Calculated properties

Crystal; Symmetry; System; Functional; Remark; Result
180° DW on (100) in o-Hf0.5Zr0.5O2 (Pca21); -; with the tetragonal pattern reversed and the polar layers in register, cations ordered in planes that alternate along c, at -1% biaxial strain across the polar axis; r²SCAN+rVV10; "not checked against measurements; the cell's two walls differ; the functionals may have ended in unlike forms of the wall"; domain wall formation energy (DWE) 219.6 mJ/m²
GeO2(110) (rutile, initially clean) following 1:2 O-to-F exchange of 1.9 O/nm²; -; reaction O(surface) + F2(g) → 2 F(surface) + 1/2 O2(g), simulation cell with a 1.07 nm² cross-section parallel to the surface; rev-vdW-DF2//r²SCAN+rVV10; "not checked against measurements; sensitive to the slab's thickness"; mean energy change of the reaction on going from zero to this coverage -4.34 eV
Ga2O3 in the amorphous phase; -; "O atom (bonded to 3 Ga; 2.89 Å from the defect) (the lower in shift of 2 such) at interstitial H (charge -1; as a hydroxyl; nearest metals Ga at 2.5 Å, Ga at 2.6 Å, Ga at 2.9 Å, Ga at 3.2 Å and Ga at 3.2 Å)"; r²SCAN; "not checked against measurements; a learned potential made the glass; it may ionize in a larger cell; metals trap two of the electrons; without the cell's charged background, about 0.2 eV higher per unit of positive charge; with the core hole its sign may differ"; "initial-state chemical shift of the O 1s binding energy from its mean in the defect-free film -0.58 eV; O 1s binding energy shift without final-state effects, relative to the same atom in the absence of the defect -0.95 eV"
N dangling bond (backed by two Si) with added F near the interface of Si3N4 on the polar faces of GaN; -; interface 2 between GaN (N face, (000-1)) and amorphous Si3N4, 1.8 Å into the Si3N4; HSE; "one site in one model; the passivant doesn't stay bonded at the defect; the defect moves or rebonds away from this site"; "net spin magnetic moment in charge state -1 1 Bohr magnetons; shortest interatomic distance from the F atom to a bonded neighbour, Si, charge state -1 1.601 Å; IAO-based partial atomic charge on F at total charge -1 -0.53 e; Hirshfeld spin population of the most spin-polarized atom, N, charge state -1 0.69 Bohr magnetons"
Cu substituting for Al at the coincidence interface of NiAl(110) with Ta-terminated WC-type TaN(0001); -; one solute atom per 1.51 nm², matched at 13:20 surface cells, rotated by 16.1°, TaN strained by 1.5% and -0.6%; RPBE; "the same calculation in r2SCAN missed its lab check; an idealized interface, with no sites tried inside the TaN; the conductor would break within itself first"; change in ideal work of separation per segregant atom, Rice-Wang thermodynamic model, segregant on the TaN fracture surface (negative if embrittling) 1.26 eV
amorphous 10:1:1 indium-gallium-zinc oxide; -; O atom (neighbours Ga at 1.84 Å (which has 4 O), Zn at 2.07 Å (5 O), In at 2.14 Å (5 O)), pristine structure from quench run 5, 1 eV line broadening, absolute energy scale set by the measured peak of ZnO; r²SCAN with a full core hole; "not checked against measurements; a learned potential made the glass"; "oxygen K-edge photoabsorption cross section at peak 1 of 3 1.17 Mb; maximum cross-section σ_max of O K-edge absorption peak 2 of 3 0.90 Mb; O K-edge XAS peak height (absolute cross section, 3rd of 3 peaks) 0.46 Mb"
B at the Σ9 (114)[1-10] symmetric tilt boundary in face-centred cubic Rh; -; interstitial solute, 3.26×10¹⁴ atoms/cm²; PBEsol + Landauer transport; "the same calculation in r2SCAN missed its lab check on pure metals' clean boundaries; may not be converged"; "change in specific resistance relative to the clean grain boundary 0.103 fΩ m²; specific resistance (resistance × area) 0.522 fΩ m²; mean probability of electron backscattering at the interface 55.2 %; area-normalised Landauer conductance, G/A 1.056 ×10¹⁵ S/m²"
GeTe; R3m, #160; polar rhombohedral structure, in compression along [0001], other stresses relaxed; r²SCAN; past the first instability in r2SCAN; "σ_true (compression positive) at compressive strain ε = 8% 3.07 GPa; σ_true (compression positive) at compressive strain ε = 10% 4.10 GPa; σ_true (compression positive) at compressive strain ε = 12% 5.00 GPa; σ_true (compression positive) at compressive strain ε = 14% 5.37 GPa; σ_true (compression positive) at compressive strain ε = 16% 6.02 GPa; σ_true (compression positive) at compressive strain ε = 18% 6.32 GPa"
rhombohedral AlLaO3; R-3c, #167; N substitutional on O paired with a N substitutional on O, charge +3, C1 symmetry, atom: the other of the defect's two N, with 1 N, 1 Al and 2 La as neighbours; r²SCAN; -; "on-site force constant along the stiffest axis (all other atoms fixed) 87.1 eV/Å²; on-site force constant along the intermediate principal axis (all other atoms fixed) 14.6 eV/Å²; smallest eigenvalue of the on-site force-constant matrix with all other atoms held fixed 6.12 eV/Å²"
bare Ge(100), with buckled dimers (p(2×2)); -; C atom (bonded to 2 H and 2 C) of intact adsorbed EtCOOH, coverage 0.78 per nm²; r²SCAN on r²SCAN+rVV10 geometries; less sure, as electrons probably drifted into a level that the hole pulls down; "net Bader charge of the core-ionized carbon atom, core-hole charge included -1.08 e; Bader electron gain ΔN of the adsorbate in response to core ionization (overestimates the transferred charge) 0.23"
non-crystalline Si2N2O with functional groups at areal densities of 1.7 nm⁻² (NH2), 3.4 nm⁻² (OH) and 3.4 nm⁻² (NH); -; "etch step (*NH)(*O)Si(OH)2 + H2O(g) → (*O)Si(OH)3 + *NH2 (H2O breaking the Si-N back bond, with a neighbouring group of the surface as the proton's relay; once the site has reacted with 1 H2O), Si site with initial Si-O bond lengths of 1.62, 1.63 and 1.66 Å and Si-N of 1.71 Å, cleavage of the 1.71 Å bond, 1.18 nm² surface cell"; HSE06-D3(BJ)//r²SCAN+rVV10; "its edge-sharing tetrahedra may be unusually reactive; one patch of a glass that a learned potential made; one site of one small amorphous model; the surface is metastable, as it has a lower form"; calculated HOMO–LUMO gap of the thin slab with the reaction products adsorbed, including surface states 4.94 eV
bcc Mo Σ13(431)[-111] symmetric tilt GB with Sn solute; -; taking the place of molybdenum atoms, 0.99 solute atoms per square nanometre; LAK + Landauer transport; "the same calculation in r2SCAN missed its lab check on pure metals' clean boundaries; may not be converged"; "change in specific resistance relative to the clean grain boundary 0.016 fΩ m²; specific resistance (resistance × area) 0.878 fΩ m²; mean probability of electron backscattering at the interface 50.0 %; area-normalised Landauer conductance, G/A 0.5698 ×10¹⁵ S/m²"
amorphous 1:3:6 indium-gallium-zinc oxide; -; "O atom (bonded to 1 Ga and 2 Zn; 2.92 Å from the defect) at interstitial H (charge -1; as H on metal; nearest metals Zn at 1.6 Å, Zn at 1.7 Å, Zn at 2.8 Å, Zn at 2.8 Å and Ga at 2.9 Å)"; LAK on r²SCAN geometries; "such values missed their lab check; a learned potential made the glass; usually not the lowest form at this charge; includes a lasting rearrangement of the glass"; ¹⁷O QCC (C_Q) 3.23 MHz
quartz (SiO2); P3221, #154; Mg substitutional on Si paired with a vacancy on the O sublattice, N↑ − N↓ equivalent to 1 μB at q = +1 and 0 μB at q = 0; r²SCAN; "from an extrapolated curve; such barriers missed their lab check, and real ones can be far lower"; classical hole capture barrier at charge 0 from the configuration coordinate diagram 0.00 eV
regular Si-N bond close to the interface between nitrided SiO2 and polar-face 4H-SiC; -; 0.3 Å into the amorphous SiO2 from interface 1, the Si face, (0001), of 4H-SiC against nitrided SiO2, total charge 0, reaction: Si-N + NH3 → Si-NH2 + H-N; HISS; "one path at one site in one model; more than one step, with one saddle converged; not checked against measurements"; energy of the transition state with respect to the neutral site plus free NH3 3.41 eV
thermal ALD of Ru on Ru(0001) from RuH2(PF3)4, then NH3, then H2; -; doses: 10 Pa for 2 s then 100 Pa for 10 s then 100 Pa for 10 s, with 5 s purges; a mean-field microkinetic model on rev-vdW-DF2 (worse than guessing on published processes); "this model missed its lab check; unlimited, CVD-like growth from an endless supply of gas"; "net Ru atom uptake per ALD cycle at 100 °C 0.27 atoms/nm²; net Ru atom uptake per ALD cycle at 200 °C 0.28 atoms/nm²; net Ru atom uptake per ALD cycle at 300 °C 0.42 atoms/nm²; net Ru atom uptake per ALD cycle at 400 °C 0.79 atoms/nm²"